We ran vdW-DF-cx on HfTiTa₂O₈ in C222, no. 21 (remark: doubtful) and found that its density of states within about 0.4 eV of the Fermi level is 0.434 states/eV per atom and its spin polarisation near the Fermi level is 62.75 %. When Zr3Ta3Mo2Si4 in Amm2 (+1.2% shear strain between [100] and [001]) is calculated with r2SCAN meta-GGA, the density of states within about 0.4 eV of the Fermi level is 0.602 states/eV per atom, the energy relative to the unstrained cell is 1.076 meV/atom and the shear stress is 1.720 GPa. We ran DFT (PBE) on NbTa₃O₈ in Cm, no. 8 and found that its density of states within about 0.4 eV of the Fermi level is 0.277 states/eV per atom. We ran PBE+D3(BJ) on TaNbW₂S₈ in P1, no. 1 (-2% biaxial strain in the (100) plane) (remark: doubtful: it relaxed to a cell whose proportions differ from the given one's by over 8%) and found that its density of states within about 0.4 eV of the Fermi level is 0.427 states/eV per atom, its energy relative to the unstrained cell is 12.53 meV/atom and its mean in-plane stress, positive in tension is -5.596 GPa. When Si₅GeSb₈ in Pm, no. 6 is calculated with PBE+D3(BJ), the density of states within about 0.4 eV of the Fermi level is 0.321 states/eV per atom. We ran RPBE on palladium(II) selenide (PdSe) in P4₂/m, no. 84 (-1.2% uniaxial strain along [110]) and found that its density of states within about 0.4 eV of the Fermi level is 0.208 states/eV per atom. When Hf₃Zr₅N₈ in P6̄m2, no. 187 (+0.75% uniaxial strain along [0001]) is calculated with DFT-LDA, the density of states within about 0.4 eV of the Fermi level is 0.259 states/eV per atom, the energy relative to the unstrained cell is 0.924 meV/atom and the uniaxial stress, positive in tension is 3.812 GPa. When TiVO₄ in P2₁/c, no. 14 is calculated with DFT-LDA (remark: doubtful), the density of states within about 0.4 eV of the Fermi level is 0.458 states/eV per atom and the spin polarisation near the Fermi level is 58.39 %. We ran DFT (PBEsol) on HfMn6Sn4Ge2 in P6/mmm and found that its density of states within about 0.4 eV of the Fermi level is 0.556 states/eV per atom, its spin polarisation near the Fermi level is -3.43 % and its largest spin moment on one atom is 2.181 μB. When PbSi₇C₄Ge₄ in P3m1, no. 156 (at 7.5 GPa) is calculated with DFT (PBE), the density of states within about 0.4 eV of the Fermi level is 0.272 states/eV per atom. We ran PBE+D3(BJ) on MoReS3Se in Pmm2 and found that its density of states within about 0.4 eV of the Fermi level is 0.426 states/eV per atom. We ran DFT-LDA on YScCo2Ga10 in Pmmm and found that its density of states within about 0.4 eV of the Fermi level is 0.300 states/eV per atom. We ran DFT (PBEsol) on Hf4Co7Ge6 in Im-3m (on the lattice of Ti4Co7Ge6) and found that its density of states within about 0.4 eV of the Fermi level is 0.398 states/eV per atom. We ran BLYP on Sc₃HfRu₈ in R3m, no. 160 and found that its density of states within about 0.4 eV of the Fermi level is 1.045 states/eV per atom. We ran r2SCAN meta-GGA on W₂SeO₉ in P4/mmm, no. 123 (at 4.5 GPa) (remark: doubtful) and found that its density of states within about 0.4 eV of the Fermi level is 0.262 states/eV per atom. When Pt3LiPd in P21/m is calculated with DFT (PBE), the density of states within about 0.4 eV of the Fermi level is 0.847 states/eV per atom.